Computed values

PBEsol run on Zr3Si3N8 in C2 finished: directional harmonic mean hole mass ⟨1/mh*⟩⁻¹ = 1.399 m_0
PBEsol run on zinc germanium nitride in Ima2, at 10 GPa finished: computed energy band gap = 0.00 eV [expt.: ZnGeN2 (Pna21) at ambient pressure: band gap 3.4 eV (photoluminescence)]